Computed values

compound; space group; experimental value; method; result
Cd₂CuCsTe₃; P222₁; -; HSE; computed smallest valence-to-conduction band separation at the same k-point 2.38 eV
rock-salt calcium selenide; Fm-3m; smallest direct gap 4.9 eV (NaCl structure, 2 K, at X); r²SCAN; computed smallest valence-to-conduction band separation at the same k-point 3.46 eV
HgCsCl₂F; I4/mcm; -; HSE; computed smallest valence-to-conduction band separation at the same k-point 2.07 eV
1T-NiLi₂O₂; -; -; r²SCAN+rVV10; computed smallest valence-to-conduction band separation at the same k-point 3.00 eV
LuSb₃O₈; C2; -; HSE; computed smallest valence-to-conduction band separation at the same k-point 4.25 eV
RbTaF6; R-3; -; HSE; computed smallest valence-to-conduction band separation at the same k-point 8.67 eV
Bi₂ZnMgSr; P3m1; -; HSE06+D3; "computed smallest valence-to-conduction band separation at the same k-point 0.22 eV; ρ 6.91 g/cc; energy relative to competing phases 27 meV per atom"
InBaLiAs₂; I-4m2; -; HSEsol; "computed smallest valence-to-conduction band separation at the same k-point 0.83 eV; ρ 5.59 g/cc; energy relative to competing phases -49 meV per atom"